| Crystal | Symmetry | System | Method | Surface energy γ [J m⁻²] | measured |
|---|---|---|---|---|---|
| V | Im-3m, no. 229 | (2 1 1) slab | r2SCAN | 2.97 | V (bcc, Im-3m): mean surface energy 2.5 J/m² |